DFT results

With r²SCAN, we obtain for BaMg3Sn3 (space group P21/m) a field gradient Vzz (Ba) of 1.10 ×10²¹ V/m², a field gradient's asymmetry (Ba) of 0.80, a quadrupole coupling size (Ba) of 6.30 MHz and a highest NQR line (Ba) of 3.47 MHz.
With r²SCAN, we obtain for Mg5NiPd6 (space group Immm) a field gradient Vzz (Ni) of 2.75 ×10²¹ V/m², a field gradient's asymmetry (Ni) of 0.00, a quadrupole coupling size (Ni) of 10.8 MHz and a highest NQR line (Ni) of 5.38 MHz.
With r²SCAN, we obtain for monoclinic Cs2H3O8PSe (space group #14) a field gradient Vzz (P) of -4.72 ×10²¹ V/m², a field gradient's asymmetry (P) of 0.18, a field gradient Vzz (Se) of -2.50 ×10²¹ V/m² and a field gradient's asymmetry (Se) of 0.46.
Calculations on orthorhombic Rh2SiV (space group #63) with r²SCAN yield a field gradient Vzz (Si) of 3.84 ×10²¹ V/m² and a field gradient's asymmetry (Si) of 0.45.
With r²SCAN, we obtain for CaPd4P3 (space group P4/mmm) a field gradient Vzz (Ca) of -0.60 ×10²¹ V/m², a field gradient's asymmetry (Ca) of 0.00, a quadrupole coupling size (Ca) of 0.590 MHz and a highest NQR line (Ca) of 0.126 MHz.
Calculations on orthorhombic Cu3La2Zn (space group #69) with r²SCAN yield a field gradient Vzz (Zn) of 7.60 ×10²¹ V/m², a field gradient's asymmetry (Zn) of 0.09, a quadrupole coupling size (Zn) of 22.4 MHz and a highest NQR line (Zn) of 6.71 MHz.
Calculations on hexagonal CuGeS7Y3 (space group #173) with r²SCAN yield a field gradient Vzz (Y) of -5.42 ×10²¹ V/m², a field gradient's asymmetry (Y) of 0.67, a field gradient Vzz (Cu) of 9.16 ×10²¹ V/m², a field gradient's asymmetry (Cu) of 0.00, a quadrupole coupling size (Cu) of 48.7 MHz and a highest NQR line (Cu) of 24.4 MHz.
Calculations on tetragonal MgP3Rh4Sr2 (space group #115) with r²SCAN yield a field gradient Vzz (Sr) of 3.31 ×10²¹ V/m², a field gradient's asymmetry (Sr) of 0.31, a quadrupole coupling size (Sr) of 24.4 MHz, a highest NQR line (Sr) of 4.04 MHz, a field gradient Vzz (Mg) of 0.13 ×10²¹ V/m² and a field gradient's asymmetry (Mg) of 0.00.
With r²SCAN, we obtain for Na6OSI2 (space group Fm-3m) a field gradient Vzz (I) of 0.00 ×10²¹ V/m².
With r²SCAN+rVV10, we obtain for Sr2InGeSe5 (space group Cmc21) a field gradient Vzz (In) of -5.34 ×10²¹ V/m², a field gradient's asymmetry (In) of 0.94, a quadrupole coupling size (In) of 99.7 MHz, a highest NQR line (In) of 15.4 MHz, a field gradient Vzz (Ge) of -6.12 ×10²¹ V/m² and a field gradient's asymmetry (Ge) of 0.49.
With r²SCAN, we obtain for ThNi4Cd (space group F-43m) a field gradient Vzz (Th) of 0.00 ×10²¹ V/m², a field gradient Vzz (Ni) of -4.21 ×10²¹ V/m², a field gradient's asymmetry (Ni) of 0.00, a quadrupole coupling size (Ni) of 16.5 MHz, a highest NQR line (Ni) of 8.25 MHz and a field gradient Vzz (Cd) of 0.00 ×10²¹ V/m².
With r²SCAN, we obtain for melilite-type Ge2OS6Sr2Zn a field gradient Vzz (O) of 10.1 ×10²¹ V/m², a field gradient's asymmetry (O) of 0.72, a quadrupole coupling size (O) of 6.27 MHz and a highest NQR line (O) of 1.74 MHz.
Calculations on trigonal Ge2NiO8Sr3 (space group #164) with r²SCAN+U yield a field gradient Vzz (Ni) of 0.012 ×10²¹ V/m², a field gradient's asymmetry (Ni) of 0.82, a quadrupole coupling size (Ni) of 0.049 MHz, a highest NQR line (Ni) of 0.027 MHz, a field gradient Vzz (Ge) of -7.91 ×10²¹ V/m² and a field gradient's asymmetry (Ge) of 0.01.
Calculations on cubic LuRh4Yb (space group #216) with r²SCAN yield a field gradient Vzz (Lu) of 0.05 ×10²¹ V/m², a field gradient's asymmetry (Lu) of 0.00, a quadrupole coupling size (Lu) of 4.34 MHz, a highest NQR line (Lu) of 0.930 MHz, a field gradient Vzz (Rh) of -4.01 ×10²¹ V/m² and a field gradient's asymmetry (Rh) of 0.01.
Calculations on monoclinic Cu2NiO5Si (space group #12) with r²SCAN+U yield a field gradient Vzz (Ni) of 3.98 ×10²¹ V/m², a field gradient's asymmetry (Ni) of 0.10, a quadrupole coupling size (Ni) of 15.6 MHz, a highest NQR line (Ni) of 7.81 MHz, a field gradient Vzz (Si) of -2.34 ×10²¹ V/m² and a field gradient's asymmetry (Si) of 0.76.
With r²SCAN+rVV10, we obtain for triclinic C17H17I2N2P (space group #2) a field gradient Vzz (P) of -13.6 ×10²¹ V/m² and a field gradient's asymmetry (P) of 0.42.